C26H8Cl2F14N2O4 in #2 by r2SCAN+D3(BJ) (remark: doubtful: two programs disagree under rVV10) => lattice constant b 10.86 Å, lattice constant c 11.32 Å
Ca2Cu2AsSb in Pmmn by PET-OMAD-S (machine-learned potential) => energy relative to the P-6m2 order -10.12 meV/atom